Ti2Mo8AlNi (P-1, #2) by DFT-PBEsol (remark: without LO-TO splitting) → highest optical phonon frequency at Γ 347 cm-1
Ti5V2 (I4/mmm) by PET-OMat-S (machine-learned potential) (remark: without LO-TO splitting) → highest optical phonon frequency at Γ 246 cm-1
C3NH5Cl, sheet by HSEsol (remark: without LO-TO splitting) → highest optical phonon frequency at Γ 3205 cm-1
ZrNbCr2Ge2 (P4mm) by PET-OMat-S (machine-learned potential) (remark: without LO-TO splitting) → highest optical phonon frequency at Γ 298 cm-1